With r2SCAN+SOC, we obtain for a neutral nitrogen monovacancy (V_{N}) (site 3 of 3) in Hf₃Zr₂C₂N₃ [I4mm, No. 107] (relative to the pure elements, supercell of 50 atoms) (remark: doubtful: it includes the strain energy of another functional's geometry) a formation enthalpy of 3.64 eV.